DFT results

SnAs2O6 (P-31m) by HSE06 => complexity factor of the electrons in HSE06 1, electron mass in HSE06, in the lightest direction 0.32 mₑ, electron mass in HSE06, in the heaviest direction 0.37 mₑ, least vertical distance from the electrons' band to the next, near its edge, in HSE06 2.15 eV, assured complexity factor of the electrons in HSE06 1, assured density-of-states mass of the electrons in HSE06 0.34 mₑ
(010) PtCaO3 surface (#63) by r²SCAN+rVV10 => surface energy 1.9 J/m²
BiO2 (#15) by r2SCAN => bulk modulus 79 GPa
GdKO2 (#166) by r2SCAN => energy of formation -2.9 eV per atom
Zr2Hf2KN5 (#166) by r²SCAN+rVV10 => energy of formation -1.8 eV per atom
SnTa2Ti (#129) by r2SCAN => net moment 0.0 μB per atom
(110) ordered In0.5Al0.5Sb surface (#122) by r²SCAN+rVV10 => ionization potential 5.0 eV
Rb2LiCuMg2Te4 (C222) by r²SCAN+rVV10 => net moment 0.0 μB per atom
Re2Ca2NaCsO10 (#129) by PBEsol => net moment 0.0 μB per atom
Al5Au2Mn9 (#99) by r2SCAN => bulk modulus 71 GPa
PdSn (Pnma) by r2SCAN => density 9.60 g/cm³, energy above competing phases -45 meV/atom, cohesive energy 4.19 eV/atom, states at Fermi level 0.25 per eV per atom
Al4Hf36Si16O (#8), no spin by r2SCAN => volume 18 Å³ per atom
(100) Mo3N surface (#38), slab: large by RPBE => adsorption energy of H by RPBE -0.52 eV, adsorption energy of N by RPBE -0.45 eV, adsorption energy of H less that of N by RPBE -0.08 eV
YLu3N4 (#194) by r2SCAN => energy of formation -1.9 eV per atom
(10-12) Zr2HfC3 surface (#164) by r2SCAN => work function 4.1 eV
Zr14O3N13 (Pm) by PBEsol => energy of formation -2.1 eV per atom
BaSi7P10 (#1) by r²SCAN+rVV10 => shear modulus 43 GPa, Young's modulus 104 GPa
V2Al7Be2RbO18 (#166) by r2SCAN => density 3.45 g/cm³, energy above competing phases 58 meV/atom, cohesive energy 6.13 eV/atom
(110) zincblende AlP surface by r²SCAN+rVV10 => semilocal ionisation energy 5.96 eV, semilocal electron affinity 4.09 eV
YNi4Sb2 (I4/mcm), interstitial C by r2SCAN => binding energy of one added C atom -1.53 eV, volume that one added C atom takes up 17.8 Å³, change of the cell's net moment with one C atom added 0.00 μB
Al4Cu9Ra (#140) by r2SCAN => shear modulus 44 GPa, Young's modulus 116 GPa
AlIn3Cs4Si2P8 (#23) by r²SCAN+rVV10 => net moment 0.0 μB per atom
Sn2Zn9Ni12Ge (#47) by r2SCAN => shear modulus 50 GPa, Young's modulus 135 GPa
ordered CuTe0.75S0.25 (#121), slab: large by r2SCAN => adsorption energy of H by r2SCAN -0.11 eV, adsorption energy of OOH by r2SCAN 4.18 eV, adsorption energy of H less that of OOH by r2SCAN -4.29 eV
ZnPbK2O4 (#13), element: O by r2SCAN => energy of a vacancy of O in a face 1.44 eV
Ni4Fe5 (#139) by r2SCAN => net moment 1.9 μB per atom
MgGa2SiP4 (Pmn21) by r2SCAN => density 3.18 g/cm³, energy above competing phases 17 meV/atom, cohesive energy 3.71 eV/atom
Hf3O8Te (#147) by r2SCAN => volume 14 Å³ per atom
SnPbKCsBr2Cl4 (#2) by r²SCAN+rVV10 => calculated band gap 2.0 eV
(111) Ir2MgSc surface (#225) by r2SCAN => surface energy 2.3 J/m²
CoHPO3·H2O (#1) by r²SCAN+U+rVV10 => largest atomic moment 2.53 μB, magnetisation 0.00 T, lead of parallel spins over the best other order -1 meV per magnetic atom
Mo2Co2Cs4N7 (#2) by r2SCAN => energy of formation -0.4 eV per atom